DFT results

With r²SCAN+rVV10 on rescaled rev-vdW-DF2 geometries, we obtain for subsurface interstitial P under the Si-terminated hexagonal MoSi2(10-11) surface (1.4 P atoms/nm², most stable site 2.15 to 4.3 Å deep) (remark: the same calculation in rev-vdW-DF2 missed its lab check on pure metals; metastable, as a structure with a displaced host atom lies over 1 eV lower) an absorption energy (P taken from gaseous PH3 minus 3/2 H2, negative if exothermic) of 4.36 eV and an energy relative to P on the surface of 5.68 eV.